First-principles data

Formula, Case, Theory, Remark, Result
amorphous SiO2 with 4.1 OH per nm², "band of the symmetric C-H stretch of CH3 bonded to C (one mode per cell) at the reacting site after the step O-H* + O-Si(nPr)Cl2* → (O)2Si(nPr)Cl* + HCl (earlier: Si(nPr)Cl3 binds at O-H and loses Cl as HCl), 1.5 nm² cell", PBEsol, "not checked against measurements; one small patch, and a learned potential made the glass; the product may have lower forms; rough, from few k-points", in-plane IR intensity per cell (x + y) 13 km/mol
"hydroxylated β-Ga2O3(010), with 5.8 terminal OH and 5.8 bridging OH per nm²", "reaction O-H* + SiH2Cl2 → O-SiH2Cl* + HCl (first ligand exchange), 1.37 nm² cell", HSE06-D3(BJ)//r²SCAN+rVV10, not checked against measurements; other bonds change too, "final-state energy with the by-product desorbed, referenced to the isolated reactants -0.25 eV; net energy change for adsorption plus surface reaction, starting from separated reactants and excluding product desorption -0.59 eV; desorption energy E_des of the gaseous product 0.34 eV"